Calculated properties

1. 4H-SiC in P63mc, Sc on Si's site next to a vacancy of C, on the hexagonal site of C and the quasi-cubic site of Si, net spin 0 μB at charge -1 and 1 μB at charge -2: r2SCAN meta-GGA (remark: the spin is unsure) ΔQ (-1/-2) 1.26 amu^½ Å, maximum atomic displacement between charge states -1 and -2 0.11 angstrom
2. hexagonal germanium dioxide, P_Ge defect, spin magnetic moments of 1 and 0 μB in charge states 0 and -1, respectively: r2SCAN meta-GGA (remark: one charge is never the lowest (negative U)) ΔQ (0/-1) 3.66 amu^½ Å, maximum atomic displacement between charge states 0 and -1 0.30 angstrom
3. diamond (carbon), Be_C-v_C associate, spin magnetic moments of 0 and 1 μB in charge states 0 and -1, respectively: HISS ΔQ (0/-1) 1.00 amu^½ Å, maximum atomic displacement between charge states 0 and -1 0.31 angstrom